Relaxed structures from a DFT study of Ru(EtCp)(dmpd) adsorbed on Ru(10-15) precovered with 11.8 H per nm²

They can include metastable forms and reference structures, such as a clean host or a free molecule. Learned potentials proposed many of the starting structures, and made any amorphous part.

A slab (C14H40Ru101), relaxed in rev-vdW-DF2 with the first 50 atoms held:
155
Lattice="14.2115 0 0 -6.4626 11.9131 0 0 0 30" pbc="T T F"
Ru 7.378 0.919 6
Ru 6.086 3.301 6
Ru 4.793 5.684 6
Ru 3.501 8.067 6
Ru 2.208 10.449 6
Ru 0.273 0.148 6.134
Ru -1.02 2.53 6.134
Ru -2.312 4.913 6.134
Ru -3.605 7.296 6.134
Ru -4.897 9.678 6.134
Ru 4.793 1.058 6.803
Ru 3.501 3.441 6.803
Ru 2.208 5.824 6.803
Ru 0.916 8.206 6.803
Ru -0.377 10.589 6.803
Ru 11.899 0.287 6.937
Ru 10.607 2.67 6.937
Ru 9.314 5.053 6.937
Ru 8.022 7.435 6.937
Ru 6.729 9.818 6.937
Ru 2.208 1.198 7.607
Ru 0.916 3.581 7.607
Ru -0.377 5.963 7.607
Ru -1.669 8.346 7.607
Ru -2.962 10.729 7.607
Ru 9.314 0.427 7.741
Ru 8.022 2.81 7.741
Ru 6.729 5.192 7.741
Ru 5.437 7.575 7.741
Ru 4.144 9.957 7.741
Ru -0.377 1.338 8.411
Ru -1.669 3.72 8.411
Ru -2.962 6.103 8.411
Ru -4.254 8.485 8.411
Ru -5.547 10.868 8.411
Ru 6.729 0.567 8.544
Ru 5.437 2.949 8.544
Ru 4.144 5.332 8.544
Ru 2.852 7.714 8.544
Ru 1.559 10.097 8.544
Ru 11.25 1.477 9.214
Ru 9.957 3.86 9.214
Ru 8.665 6.242 9.214
Ru 7.372 8.625 9.214
Ru 6.08 11.008 9.214
Ru 4.144 0.706 9.348
Ru 2.852 3.089 9.348
Ru 1.559 5.471 9.348
Ru 0.267 7.854 9.348
Ru -1.026 10.237 9.348
Ru 8.667 1.617 10.019
Ru 7.373 3.995 10.014
Ru 6.077 6.377 10.009
Ru 4.782 8.764 10.009
Ru 3.496 11.148 10.025
Ru 1.561 0.837 10.114
Ru 0.26 3.218 10.126
Ru -1.029 5.606 10.111
Ru -2.323 7.994 10.129
Ru -3.623 10.378 10.117
Ru 6.071 1.751 10.757
Ru 4.778 4.136 10.773
Ru 3.485 6.518 10.783
Ru 2.189 8.896 10.77
Ru 0.901 11.281 10.773
Ru 11.873 3.365 10.947
Ru 10.594 5.746 10.95
Ru 9.307 8.117 10.928
Ru 7.99 10.512 10.915
Ru 13.169 0.984 10.966
Ru 3.479 1.876 11.626
Ru 2.175 4.264 11.582
Ru 0.872 6.644 11.619
Ru -0.4 9.037 11.604
Ru -1.702 11.419 11.623
Ru 9.302 3.522 11.725
Ru 8.011 5.882 11.71
Ru 6.697 8.266 11.706
Ru 5.416 10.635 11.744
Ru 10.575 1.113 11.754
Ru 0.936 1.987 12.371
Ru -0.46 4.422 12.37
Ru -1.689 6.749 12.359
Ru -3.028 9.227 12.427
Ru -4.346 11.496 12.386
Ru 7.959 1.238 12.501
Ru 6.696 3.614 12.493
Ru 5.39 6.008 12.535
Ru 4.114 8.409 12.495
Ru 2.796 10.776 12.503
H 1.187 5.376 13.038
H -0.045 7.704 13.04
Ru 8.674 9.305 13.109
H -1.482 10.16 13.052
Ru 12.629 2.195 13.155
H 2.62 2.532 13.164
H 8.305 2.955 13.239
Ru 11.286 4.594 13.172
H 7.011 5.321 13.184
Ru 9.927 6.954 13.169
H 5.787 7.759 13.203
Ru 7.43 11.73 13.178
H 9.517 0.528 13.26
Ru 5.479 1.428 13.269
Ru 4.153 3.753 13.285
Ru 2.876 6.136 13.332
Ru 1.599 8.574 13.337
Ru 0.285 10.961 13.298
H 5.895 10.777 13.446
H 11.032 1.596 13.455
H -2.614 7.858 13.535
H -0.052 3.035 13.663
H 3.135 9.414 13.847
H 4.415 6.322 14.111
H 13.007 0.885 14.343
H 3.09 4.737 14.404
H 6.304 0.344 14.461
H 5.09 2.741 14.451
H 2.132 7.287 14.493
H 0.817 9.702 14.492
H 3.898 0.821 14.917
Ru -4.703 10.714 14.972
H 9.482 4.155 15.09
H 6.726 6.473 15.129
C 8.763 7.207 15.122
C 8.284 8.62 15.071
C 10.538 4.413 15.192
H 1.362 1.685 15.28
H 7.921 5.178 15.277
C 10.165 6.986 15.338
H 7.206 8.728 15.256
C 10.942 5.765 15.42
C 7.707 6.216 15.55
C 3.159 0.36 15.573
H -1.402 6.885 15.557
H -3.471 7.884 15.601
H -1.32 10.233 15.614
H 11.141 3.637 15.678
C 1.817 0.827 15.767
H -1.213 5.126 15.759
H 8.819 9.207 15.907
C -1.873 5.978 15.968
C -3.065 11.146 16.433
C -1.777 10.405 16.603
H 7.623 6.267 16.652
C -5.27 11.883 16.734
H 5.907 0.244 17.04
H -1.98 9.412 17.04
H 0.172 0.05 17.096
H -1.939 6.105 17.064
C -4.284 10.922 17.147
C -0.788 11.179 17.486
H 0.154 10.62 17.581
H -4.443 10.116 17.863
H -1.198 11.348 18.493
